CHGNet 0.3.0 (machine-learned potential) predicts that CeCoGeH in P4/nmm ((110) biaxial strain, ε = -1.6%) (remark: doubtful: it relaxed to a cell whose proportions differ from the given one's by over 8%) has an energy difference ΔE with respect to the unstrained lattice of 2.505 meV/atom and a mean in-plane stress σ∥ (positive = tensile) of -1.726 GPa.